Relaxed structures from a DFT study of a vacancy of O next to a vacancy of Y in Y2O3 (Ia-3); on the Y site with 6 O at a mean 2.28 Å

They can include metastable forms, forms that only their symmetry keeps from distorting, and reference structures, such as a clean host or a free molecule. Many lattices were held, and may come from another functional. Learned potentials proposed many of the starting structures, and made any amorphous part.

A supercell with the defect (95 O and 63 Y atoms, net moment 1 μB), relaxed in HSE06:
158
Lattice="0 -10.6089 -10.6089 -10.6089 10.6089 0 10.6089 0 -10.6089" pbc="T T T"
O 6.791 -6.694 -20.179
O 9.57 -9.117 -19.847
O 1.384 -1.05 -19.733
Y 7.609 -5.301 -18.563
Y -2.277 0.021 -18.57
Y 5.285 -2.666 -18.209
Y 0.005 2.653 -18.215
O 9.229 -6.338 -17.396
O 3.917 -4.272 -17.406
O 1.409 1.084 -17.425
O 6.345 -6.804 -17.302
O 1.034 -3.814 -17.32
O -1.016 -1.465 -17.333
O 6.792 -3.927 -16.952
O 3.849 -1.382 -16.976
O -1.476 1.402 -16.986
Y 2.669 2.344 -15.952
Y 5.283 -10.589 -15.902
Y 7.959 -7.622 -15.922
Y 0.093 -5.324 -15.905
Y 5.293 -5.305 -15.915
Y -2.637 -2.136 -15.909
Y 0.043 -0.04 -15.88
Y 2.597 -2.998 -15.847
O -1.69 -4.011 -15.014
O 3.833 -6.715 -14.876
O 9.121 -3.923 -14.871
O 1.687 -1.225 -14.9
O -3.859 1.406 -14.876
O 1.532 -4.492 -14.592
O -1.531 -0.776 -14.601
O 4.293 -3.819 -14.517
O -4.316 -1.467 -14.525
O 6.345 -1.487 -14.527
O 1.093 1.561 -14.546
O -1.047 3.814 -14.534
O 3.905 -9.565 -14.428
O 6.687 -6.341 -14.424
O 3.979 1.09 -14.429
Y 5.301 -7.95 -13.613
Y 2.411 0.098 -13.393
Y 3 -5.324 -13.274
Y -3.017 0.008 -13.27
Y 7.608 -0.002 -13.267
Y -2.307 5.304 -13.272
Y -2.272 -5.301 -13.149
Y 0.013 -7.954 -12.904
Y 5.299 -2.674 -12.919
Y -5.311 -2.648 -12.902
Y -0.015 2.64 -12.935
O 1.392 -6.362 -12.074
O -3.954 -4.272 -12.089
O 6.69 -4.256 -12.098
O 3.773 -1.105 -12.055
O -6.694 -1.04 -12.093
O -1.393 1.047 -12.058
O 1.376 4.211 -12.108
O 4.276 -6.811 -11.969
O -4.272 1.512 -11.974
O 6.338 1.481 -11.991
O 4.25 3.798 -11.989
O -1.045 6.792 -11.992
O -1.128 -3.899 -11.888
O 1.497 -9.233 -11.653
O 6.749 -1.379 -11.655
O 1.463 1.265 -11.67
O -1.502 3.92 -11.663
O -1.47 -6.726 -11.622
O 3.854 -3.949 -11.624
O -3.829 -1.379 -11.645
Y 2.656 -7.609 -10.594
Y 0.004 -5.284 -10.618
Y -2.647 -2.997 -10.617
Y -7.958 -2.304 -10.609
Y -5.311 -0.001 -10.602
Y 5.313 0.021 -10.613
Y -2.698 2.33 -10.617
Y 7.964 2.292 -10.606
Y 2.646 2.978 -10.617
Y -5.279 5.276 -10.606
Y -0.005 5.295 -10.617
Y 5.296 5.307 -10.602
Y -2.656 7.609 -10.608
Y 2.843 -2.397 -10.461
Y -0.1 0.142 -10.501
O 1.518 -3.918 -9.551
O -1.477 -1.342 -9.557
O 3.807 1.361 -9.574
O 1.489 6.67 -9.583
O -1.495 9.231 -9.585
O -6.785 1.383 -9.547
O -3.8 3.932 -9.539
O 1.406 -1.063 -9.31
O 1.066 -6.787 -9.208
O -4.267 -3.833 -9.222
O -6.347 -1.499 -9.235
O 4.316 -1.507 -9.191
O -1.061 1.52 -9.211
O 1.035 3.788 -9.247
O -4.259 6.797 -9.207
O -1.364 -4.233 -9.065
O 6.674 1.033 -9.132
O -3.92 1.053 -9.108
O 3.907 4.234 -9.134
O -6.669 4.266 -9.104
O -1.383 6.342 -9.135
Y 0.001 -2.652 -8.316
Y -5.298 2.659 -8.285
Y 5.306 2.657 -8.309
Y 0.001 7.954 -8.316
Y 3 0.011 -7.956
Y 2.309 5.314 -7.965
Y 2.316 -5.312 -7.942
Y -7.605 -0.007 -7.947
Y -2.331 0.002 -7.92
Y -2.98 5.314 -7.933
Y 0 2.671 -7.589
Y -5.258 7.954 -7.557
O -3.914 -1.051 -6.787
O 1.366 1.007 -6.827
O -1.371 4.251 -6.793
O -6.656 6.356 -6.783
O -3.919 9.606 -6.787
O 1.057 -3.797 -6.689
O -1.039 -1.49 -6.691
O -6.325 1.493 -6.68
O 4.233 1.484 -6.707
O -4.248 3.835 -6.664
O 3.805 -1.377 -6.363
O 1.5 3.896 -6.385
O -1.491 1.383 -6.342
O -9.112 3.949 -6.339
O -3.757 6.71 -6.306
Y -0.007 -5.299 -5.31
Y -2.654 -2.315 -5.302
Y -5.291 -0.007 -5.324
Y -0.005 -0.006 -5.297
Y 2.653 2.302 -5.303
Y -2.629 3.025 -5.279
Y -5.27 5.329 -5.273
Y -7.952 7.609 -5.298
O 1.488 -1.382 -4.261
O -3.792 1.388 -4.257
O -6.764 3.942 -4.264
O 1.039 1.491 -3.936
O -1.029 3.839 -3.898
O -6.356 6.797 -3.913
O -1.384 -1.052 -3.817
O -3.895 4.279 -3.79
O -9.23 6.345 -3.81
Y 0.002 -2.656 -2.998
Y -5.266 2.689 -3.003
Y -7.611 5.297 -2.654
Y 2.302 -0.002 -2.65
O -1.381 1.033 -1.495
O -9.567 9.117 -1.384
O -6.81 6.676 -1.044
Y -10.603 10.606 -0.004
